Calculated properties

crystal	symmetry	case	functional	remark	result
RbCa23Zr3TaO32	Amm2	-	r²SCAN	-	volume 14.7 Å³/atom
GeSe	Pnma	no spin	r2SCAN+D4	-	volume 25.7 Å³/atom
H6Li4Ru	#128	-	r2SCAN+rVV10	-	total magnetic moment per atom 0.00 μB/atom
Ca12IrPb4	#229	-	r²SCAN	-	volume 32.1 Å³/atom
Hf2PbB3	P-3m1	-	r²SCAN	-	E_form -0.78 eV per atom
ClFN2Zn4	#121	-	r2SCAN+rVV10	-	calculated minimum direct band gap 1.44 eV
GaN7Sc7	#123	-	r²SCAN	the magnetic order is undecided	highest magnetic moment on any atom 0.07 Bohr magnetons; magnetic polarization J 0.02 T; modulus of the electron spin polarization P(EF) 9 %
ClGaH2O2	#12	-	r²SCAN	-	volume 11.9 Å³/atom
Rh5IrAs3	I-4m2	-	r²SCAN	-	calculated E_gap 0.00 eV
KSr2Ir6Si6	Fmmm	-	r²SCAN	-	total magnetic moment per atom 0.00 μB/atom
Co7Ge8Nb8	#216	-	r²SCAN	-	average energy of a set of vacancies 1.82 eV
IP2Zn	#14	-	HSE06	-	calculated minimum direct band gap 2.30 eV
G-type La2O7Si2	-	-	r²SCAN	-	shear modulus G 41 GPa; Young's modulus (Y) 107 GPa
Pd2PtTa	#139	-	r²SCAN	-	calculated E_gap 0.00 eV
Os2ZrSi	Fm-3m	-	a fit to the RPA's screening (on r2SCAN's bands)	-	reciprocal screening length 1.54 Å⁻¹
Nb7O10Sr2	#139	-	r²SCAN	-	mean surface energy of the equilibrium morphology 1.20 J/m2; percentage area of the main crystallographic form in the equilibrium habit 53 %; flatness of the equilibrium crystal habit 1.47; elongation ratio of the Wulff shape 1; energy of formation for a particle 5 nanometres in size -2.399 eV per atom